Calculated properties

C2 Si1 Ti1 (#156), P3m1 site ordering, fraction of unlike pairs = 38% by r²SCAN => electron band mass 1.08 m_0
Hg1 Se1 Te2 Zn2 (#119) by GGA-PBE => bulk modulus K 44 GPa
IrRh (Pmm2) by PET-OMat-S (machine-learned potential) => volume per atom 14 A^3/atom
Co1 Si2 (#123) by GGA-PBEsol => DOS within ~0.2 eV of E$_F$ 0.578 states/eV per atom, largest single-site spin moment (m$_{max}$) 0.103 Bohr magnetons
F7 Fe2 K2 Na1 (#68) by PBE+U => volume per atom 15 A^3/atom
Bi2 Nb1 Ta1 (#44) by GGA-PBE => bulk modulus K 112 GPa
Bi1 Mn1 O3 (#160) by GGA-PBE => DOS within ~0.2 eV of E$_F$ 0.133 states/eV per atom, spin polarization ratio near the Fermi energy 99.99 %, largest single-site spin moment (m$_{max}$) 3.681 Bohr magnetons; vs experimental value: Bi1 Mn1 O3 (monoclinic perovskite, C2): ordered moment 3.2 μB (for Mn, 20 K, neutron powder diffraction)
Fe3 Ni4 (#12), (100) biaxial strain, ε = -3% by PET-OMat-S (machine-learned potential) => strain energy 11.20 meV atom⁻¹, mean in-plane stress σ$_∥$ (positive = tensile) -2.895 GPa
In3SbS2Se4 (Cm) by HSE => calculated E$_{gap}$ 1.0 eV
Ga1 In1 Sc2 Se6 (#146), (0001) biaxial strain, ε = +1% by GGA-PBEsol (remark: doubtful: the gap is so narrow that the bands may be inverted) => electron band mass 0.42 m_0
HfWCN (P4/mmm) by PET-MAD-S 1.6 (machine-learned potential) => stiffness matrix element C44 60.96 GPa
Ca2 Se3 Te3 Zr2 (#38) by PET-OMat-S (machine-learned potential) => lowest q = 0 optical phonon frequency ν$_{opt}$ (minus sign if imaginary) -62.47 cm^-1
W3TaSe4Te4 (Pmm2) by optB88-vdW (remark: doubtful: it includes the strain energy of another functional's geometry) => ΔE$_f$ -0.3 eV/atom
Bi1 Sb1 Se4 (#63) by GGA-PBEsol => lowest q = 0 optical phonon frequency ν$_{opt}$ (minus sign if imaginary) -55.91 cm^-1
C1 Cl4 Pb4 (#139) by r²SCAN => volumetric mass density 7.171 g/cm³, mean NN distance 2.826 Å, lattice parameter a 5.360 Å, c-axis lattice parameter 15.84 Å, average distance from the Pb site to the atoms in its nearest-neighbour shell 2.652 Å
As1 Se3 Tl3 (#160), [1-100], [11-20] shear strain component = +2.25% by GGA-PBEsol => strain energy 0.178 meV atom⁻¹, shear stress σ$_s$ 0.139 GPa